DFT results

PBEsol gives CuPt-ordered InGaP2 (R3m) a density of 4.506 g/cm^3, an average nearest-neighbor distance of 2.402 angstrom, a lattice constant a of 3.998 angstrom, a length of lattice vector c of 19.68 angstrom and a ⟨dNN⟩ (Ga site, 4-fold coordination) of 2.402 angstrom. PBEsol gives Sn2KCsCl6 (P4/mmm, No. 123) a density of 3.120 g/cm^3, an average nearest-neighbor distance of 2.963 angstrom, a lattice constant a of 5.488 angstrom, a length of lattice vector c of 10.99 angstrom and a ⟨dNN⟩ (K site, 12-fold coordination) of 3.844 angstrom. r²SCAN predicts that damiaoite (In2Pt) has a density of 10.74 g/cm^3, an average nearest-neighbor distance of 2.773 angstrom, a lattice constant a of 6.404 angstrom and a ⟨dNN⟩ (In site, 4-fold coordination) of 2.773 angstrom. When it is measured, the density is 10.94 g/cm³ (damiaoite, given as specific gravity) and a = 6.353 Å (fluorite). PBE gives zinc-blende MoN a density of 7.274 g/cm^3, an average nearest-neighbor distance of 2.013 angstrom, a lattice constant a of 4.648 angstrom and a minimum nearest-neighbour distance for Mo of 2.013 angstrom. When MoN (hexagonal) is measured, the density is 9.2 g/cm³ (298 K). PBEsol predicts that Ti2CaPbO6 (P4/mmm, No. 123) has a density of 6.239 g/cm^3, an average nearest-neighbor distance of 2.087 angstrom, a lattice constant a of 3.878 angstrom, a length of lattice vector c of 7.768 angstrom and a ⟨dNN⟩ (Ca site, 12-fold coordination) of 2.703 angstrom. PBEsol predicts that In2GaP3 (P3m1) has a density of 4.596 g/cm^3, an average nearest-neighbor distance of 2.447 angstrom, a lattice constant a of 4.053 angstrom, a length of lattice vector c of 9.964 angstrom and a ⟨dNN⟩ (Ga site, 4-fold coordination) of 2.421 angstrom. r²SCAN predicts that CdMgGe2O4 (P4mm, No. 99) has a density of 4.789 g/cm^3, an average nearest-neighbor distance of 2.025 angstrom, a lattice constant a of 3.650 angstrom, a length of lattice vector c of 9.002 angstrom and a ⟨dNN⟩ (Ge site, 4-fold coordination) of 1.992 angstrom. PBE+D3(BJ) predicts that Sn2SSe3 (P-3m1, No. 164) (P-3m1 atomic arrangement with 12% mixed pairs) has a density of 5.678 g/cm^3, an average nearest-neighbor distance of 2.688 angstrom, a lattice constant a of 3.800 angstrom and a length of lattice vector c of 23.68 angstrom. rev-vdW-DF2 predicts that Sn2SSe (Pmc2_1, No. 26) has a density of 5.554 g/cm^3 and an average nearest-neighbor distance of 2.692 angstrom. PBEsol predicts that DyPt2Si2 (P4/nmm) has a density of 11.92 g/cm^3, an average nearest-neighbor distance of 2.553 angstrom, a lattice constant a of 4.168 angstrom and a ⟨dNN⟩ (Dy site, 18-fold coordination) of 3.249 angstrom. PBEsol predicts that AlGaO3 (R32, No. 155) (R32 atomic arrangement with 12% mixed pairs) has a density of 5.253 g/cm^3, an average nearest-neighbor distance of 1.887 angstrom, a lattice constant a of 4.888 angstrom and a length of lattice vector c of 26.53 angstrom. PBE gives L12 AuPd3 (Pm-3m, No. 221) (-1% isotropic strain within the (110) plane) a density of 13.56 g/cm^3, an average nearest-neighbor distance of 2.797 angstrom, a distance from palladium to the closest atom in its first coordination shell of 2.797 angstrom, a longest Pd bond length in the first coordination shell of 2.857 angstrom and an out-of-plane strain normal to (110) of 1.130 %. PBE gives LiCNi3 (Pm-3m, No. 221) a density of 6.101 g/cm^3, an average nearest-neighbor distance of 2.035 angstrom, a lattice constant a of 3.758 angstrom and a ⟨dNN⟩ (Li site, 12-fold coordination) of 2.657 angstrom. PBEsol gives TaAlBa2O6 (Fm-3m, No. 225) (initialized in the R-3 phase) a density of 7.682 g/cm^3, an average nearest-neighbor distance of 2.138 angstrom, a lattice constant a of 7.938 angstrom and a minimum nearest-neighbour distance for Al of 1.966 angstrom. PBEsol predicts that Fe3WSb4 (P2/m) has a density of 9.757 g/cm^3, an average nearest-neighbor distance of 2.535 angstrom, a lattice constant a of 4.990 angstrom, a unit cell dimension b of 3.975 angstrom, a length of lattice vector c of 7.195 angstrom and a lattice angle β of the conventional cell of 90.57 deg. PBEsol predicts that NiSi (P6_3/mmc, No. 194) has a density of 4.819 g/cm^3, an average nearest-neighbor distance of 2.231 angstrom, a lattice constant a of 3.934 angstrom, a length of lattice vector c of 4.461 angstrom and a minimum nearest-neighbour distance for Ni of 2.231 angstrom. In experiments on NiSi (B31 (MnP type), Pnma), the density is 5.86 g/cm³. r²SCAN gives Cr3Si (Pm-3n, No. 223) (+1% isotropic strain within the (110) plane) a density of 6.742 g/cm^3, an average nearest-neighbor distance of 2.307 angstrom, a distance from chromium to the closest atom in its first coordination shell of 2.240 angstrom, a longest Cr bond length in the first coordination shell of 2.765 angstrom and an out-of-plane strain normal to (110) of -0.643 %. In experiments on unstrained Cr3Si (A15, Pm-3n), the density is 6430 kg/m³, or 6.43 g/cm³. PBEsol gives TaSiC2 (P6_3mc, No. 186) a density of 7.948 g/cm^3, an average nearest-neighbor distance of 1.956 angstrom, a lattice constant a of 3.191 angstrom, a length of lattice vector c of 11.04 angstrom and a ⟨dNN⟩ (Ta site, 4-fold coordination) of 2.070 angstrom. PBE predicts that fcc Au has a density of 18.23 g/cm^3, an average nearest-neighbor distance of 2.938 angstrom, a lattice constant a of 4.156 angstrom and a ⟨dNN⟩ (Au site, 12-fold coordination) of 2.938 angstrom. In experiments on it, the density is 19.32 g/cm³ (cast) and a = 4.07 Å (face-centered cubic, 293 K, printed as angstrom, possibly old kX scale). r²SCAN predicts that AlN (Fm-3m) (-3% biaxial strain in the (110) plane) has a density of 4.333 g/cm^3, an average nearest-neighbor distance of 1.962 angstrom, a distance from nitrogen to the closest atom in its first coordination shell of 1.962 angstrom, a longest N bond length in the first coordination shell of 2.002 angstrom and an out-of-plane strain normal to (110) of 0.909 %. As measured, unstrained AlN (point group 6mm, P63mc) has a density of 3.26 g/cm³. r²SCAN gives Zr2BaSrO6 (Fm-3m, No. 225) a density of 5.734 g/cm^3 and an average nearest-neighbor distance of 2.262 angstrom. PBE gives BaNi2GeIn (I4mm) a density of 6.581 g/cm^3, an average nearest-neighbor distance of 2.618 angstrom, a lattice constant a of 4.426 angstrom, a length of lattice vector c of 11.39 angstrom and a ⟨dNN⟩ (In site, 4-fold coordination) of 2.573 angstrom. PBE predicts that InPd (Pm-3m, No. 221) (+2% isotropic strain within the (001) plane) has a density of 10.05 g/cm^3, an average nearest-neighbor distance of 2.876 angstrom, a distance from indium to the closest atom in its first coordination shell of 2.876 angstrom, a longest In bond length in the first coordination shell of 2.876 angstrom and an out-of-plane strain normal to (001) of -2.686 %. rev-vdW-DF2 predicts that MnGeSSe (Pm, No. 6) has a density of 4.995 g/cm^3, an average nearest-neighbor distance of 2.570 angstrom, a lattice constant a of 3.858 angstrom, a unit cell dimension b of 3.824 angstrom, a length of lattice vector c of 10.75 angstrom and a lattice angle β of the conventional cell of 90.05 deg.